Crystal	Symmetry	System	Method	Strain along the (0001) plane normal [%]
BiSb<sub>3</sub>Se<sub>2</sub>Te<sub>4</sub>	R3m	+3% biaxial strain parallel to (0001)	PBE+D3(BJ)	-3.326
nevskite (BiSe)	P-3m1	+0.5% biaxial strain parallel to (0001)	r²SCAN+D3(BJ)	-0.654
Ta<sub>4</sub>CN	P31m	+1% biaxial strain parallel to (0001)	DFT (PBEsol)	-0.758
ordered In<sub>0.25</sub>Ga<sub>0.75</sub>N	P3m1	+0.5% biaxial strain parallel to (0001)	DFT (PBE)	-0.252
ordered In<sub>0.5</sub>Ga<sub>0.5</sub>P	P3m1	+0.8% biaxial strain parallel to (0001)	DFT (PBEsol)	-0.368
InAl<sub>2</sub>P<sub>3</sub>	P3m1	-2.4% biaxial strain parallel to (0001)	DFT (PBEsol)	1.444
ordered Sn<sub>0.2</sub>Si<sub>0.8</sub>C	P3m1	-2.4% biaxial strain parallel to (0001)	DFT (PBE)	0.584
Ru<sub>5</sub>Pt<sub>3</sub>	P-6m2	+2.4% biaxial strain parallel to (0001)	DFT (r2SCAN)	-1.958
Ge<sub>2</sub>InSbTe<sub>5</sub>	P-3m1	+1.6% biaxial strain parallel to (0001)	rev-vdW-DF2	-1.698
Al<sub>2</sub>NP	R3m	+0.75% biaxial strain parallel to (0001)	DFT (PBE)	-0.312
ordered Zr<sub>0.4</sub>Ti<sub>0.6</sub>N	R-3m	-1.5% biaxial strain parallel to (0001)	DFT (PBEsol)	1.263
WNb<sub>3</sub>Se<sub>7</sub>Te	P3m1	+1.5% biaxial strain parallel to (0001)	r²SCAN+D3(BJ)	-0.501
Mg<sub>2</sub>AuCu<sub>3</sub>	R-3m	-0.75% biaxial strain parallel to (0001)	DFT (PBE)	0.538
ordered In<sub>0.75</sub>Ga<sub>0.25</sub>N	P3m1	+1% biaxial strain parallel to (0001)	DFT (PBEsol)	-0.697
wurtzite AlN	P6<sub>3</sub>mc	+0.75% biaxial strain parallel to (0001)	DFT (PBE)	-0.419
Co5Cu3	P-6m2	+1.2% biaxial strain in the (0001) plane	DFT (PBE)	-0.752